Calculated properties

monoclinic La3CuSnSe3 in Cc, neutral Cu vacancy defect by r2SCAN -> change in total supercell magnetisation on introducing a vacancy 0.98 μ_B
orthorhombic magnesium ditantalate in Pbcn by r2SCAN -> ΔH_f -3.10 eV atom⁻¹
tetragonal ScPt4Al in I4/mmm by r2SCAN -> cell volume per atom 15.3 Å³ per atom
SbSe2 in C2/m by r2SCAN+rVV10 -> elongation of the equilibrium morphology 1.1, flatness of the Wulff construction 1.31, Wulff area fraction of the main facet family 29 %, mean surface energy of the equilibrium morphology 0.28 J/m^2, formation energy of a 5 nm nanoparticle -0.134 eV atom⁻¹, Wulff shape sphericity Ψ 0.89